Ca2RhGe2 [C2/m, #12] by r2SCAN => avg. Im ε_inter for λ from 800 to 2500 nm 20
FeCo4Ge [C2/m] by r2SCAN => local magnetic moment on Fe 3.02 Bohr magnetons
Ba2Ir3Sn5 [Ibam, #72], iridium-193 Mössbauer spectra by r2SCAN => ⟨δ⟩ relative to Ir metal -0.44 mm/s
C14H8N2O2 [P2_1/c, #14] by r2SCAN+rVV10 => shear modulus 6.1 GPa, Young's modulus E 15.7 GPa, Poisson coefficient 0.29, crystal density 1.55 g/cc, bulk modulus (K) 12.3 GPa, universal anisotropic index 3.5
NiSbO(PO4)2 [Pnma] by r2SCAN+U => effective mass of electrons 4.70 m0
Ca2Pt3ZnSn4 [P-4m2, #115] by r2SCAN => V/N 22.3 Å³ per atom
elpasolite Cs2NaCeF6 by HSE06 => computed VBM–CBM gap 4.49 eV
Ba4CuNb3O12 [Im-3m] by r2SCAN => enthalpy of formation -2.94 eV atom⁻¹
Ba3OS2 [P-3m1, #164] by r2SCAN+rVV10 => elastic constant C11 78.6 GPa, elastic constant C12 42.4 GPa, elastic constant C13 38.1 GPa, elastic constant C33 82.7 GPa, elastic constant C44 36.4 GPa, elastic constant C14 4.2 GPa
CaPtBi [Pnma, #62] by r2SCAN => per-atom electron population of the occupied Pt(5d) states 9.3, normalized first moment of the occupied Pt 5d projected density of states about EF -3.13 eV, per-atom electron population of the occupied Bi(6s) states 1.8, normalized first moment of the occupied Bi 6s projected density of states about EF -11.50 eV, per-atom electron population of the occupied Bi(6p) states 3.9, normalized first moment of the occupied Bi 6p projected density of states about EF -3.33 eV
RbPu4O12 [C2/m] by r2SCAN => Pu–O nearest-neighbor distance 1.82 Å, Rb–O nearest-neighbor distance 2.92 Å
Y2VO5 [C2/c, #15] by r2SCAN+U => electron effective mass at 4° from the normal to the bc plane 14 m0, me* along b 21 m0
La5Mg2In [I4/mmm, #139] by r2SCAN => average atomic basin volume of lanthanum from Bader analysis 32.1 Å3, average atomic basin volume of magnesium from Bader analysis 29.1 Å3, average atomic basin volume of indium from Bader analysis 41.5 Å3
Y2C [Cmcm, #63] by r2SCAN => interband part of Im ε(ω) at a photon energy of 0.5 eV 13, interband part of Im ε(ω) at a photon energy of 0.75 eV 14, interband part of Im ε(ω) at a photon energy of 1 eV 12, interband part of Im ε(ω) at a photon energy of 1.25 eV 14, interband part of Im ε(ω) at a photon energy of 1.5 eV 12, interband part of Im ε(ω) at a photon energy of 2 eV 11
ordered Ta2W0.5Mo0.5 [P4/mmm, #123] by r2SCAN => interband part of Im ε(ω) at a photon energy of 0.5 eV 56, interband part of Im ε(ω) at a photon energy of 0.75 eV 27, interband part of Im ε(ω) at a photon energy of 1 eV 26, interband part of Im ε(ω) at a photon energy of 1.25 eV 29, interband part of Im ε(ω) at a photon energy of 1.5 eV 20, interband part of Im ε(ω) at a photon energy of 2 eV 20
Mg2Al [P-62m, #189] by r2SCAN => V/N 20.3 Å³ per atom